Simulation summary

According to GGA-PBEsol, the Y5Ru4Ni (110) surface [P4/mmm, tetragonal] (9.5 Å film) has a surface energy of 1.67 J/m².